Computed values

r2SCAN+D3(BJ) predicts that ordered Hf0.5Zr0.5Se5 (Amm2, #38) ((001) in-plane biaxial strain of -3.6%) has a theoretical bandgap energy of 0.00 eV. PBEsol gives Co2PdGeSi2 (P4/mmm, #123) a theoretical bandgap energy of 0.00 eV. PBEsol predicts that Hf2ZrVN4 (Pmmm, #47) has a bulk elastic modulus of 268 GPa. r2SCAN gives ordered Mg0.5Zn0.5O (C2/m, #12) (under 16 GPa pressure) a mean atomic volume of 8.8 Å³ per atom. r2SCAN+D3(BJ) gives SnZrSe2Te2 (Cm, #8) a volumetric mass density of 5.835 g/cc, an average nearest-neighbor distance of 2.743 Å, a unit-cell edge length a of 14.86 Å, a lattice parameter b of 3.855 Å, a cell parameter along the c axis of 7.014 Å and an interaxial angle β in the conventional cell of 118.0 °. HSE06 gives PdGeS (Pca21) (+1.5% biaxial strain in the (010) plane, other dimensions held) a theoretical direct band gap of 0.806 eV, an optical transition energy (median) of 2.829 eV, a strain energy of 6.791 meV/atom and a half-trace of the in-plane stress tensor (compression negative) of 4.194 GPa. HSE06 predicts that AgFeP (P4/nmm, #129) (under 1.5 GPa pressure) has a mean atomic volume of 13.5 Å³ per atom. HSE06 predicts that Cu2CdGeTe4 (I-4, #82) (lattice fixed to that of Cu2ZnGeTe4) has a theoretical bandgap energy of 0.52 eV. v2-sregTM gives D03 Ni3Sn a DOS within ~0.2 eV of EF of 0.704 states/eV per atom and an average band velocity magnitude at EF of 4.650 10⁵ m/s. r2SCAN predicts that ordered HgGe0.5Si0.5P2 (I-4, #82) has an average electron effective mass of 0.09 m₀. rev-vdW-DF2 predicts that MnSe2 (manganese diselenide) (R-3m, #166) (lattice fixed to that of MnS2) has a DOS within ~0.2 eV of EF of 0.611 states/eV per atom, a spin polarisation near the Fermi level of -33.98 % and a largest single-site spin moment (m_max) of 2.379 Bohr magnetons. Measurements on unstrained MnSe2 (pyrite, Pa-3) find an ordered moment of 5 μB (for Mn). PBEsol predicts that MgLa2FeO6 (C2/m, #12) (under 6 GPa pressure) has a unit-cell edge length a of 9.274 Å, a lattice parameter b of 5.337 Å, a cell parameter along the c axis of 5.428 Å, a volumetric mass density of 6.893 g/cc and an average nearest-neighbor distance of 1.974 Å.